First-principles data

| compound | system | functional | remark | result |
|---|---|---|---|---|
| mono-H-terminated Si(111), one H per top-layer Si | etch step (*Si)GeI3 + I2(g) → *SiI + GeI4(g) (I2 breaking the last Ge-Si back bond), cell area 1.15 nm² | rev-vdW-DF2//r²SCAN+rVV10 | not checked against measurements; crowded by its periodic images | ΔE_ads before reaction (negative if bound) -0.58 eV |
| amorphous SiO2 with an areal OH density of 4.1 groups/nm² | reaction O-SiH(NMe2)2* + H2O → O-SiH(NMe2)(OH)* + HNMe2 (co-reactant's ligand exchange; following O-H* + SiH(NMe2)3 → O-SiH(NMe2)2* + HNMe2; the grafted Si is bonded to one O of the surface), surface supercell of 1.45 nm² | rev-vdW-DF2//r²SCAN+rVV10 | not checked against measurements; one patch of a glass that a learned potential made | adsorption energy of the reactant before it reacts (negative values mean binding) -0.49 eV; reaction energy with both reactants and products at infinite separation -0.23 eV |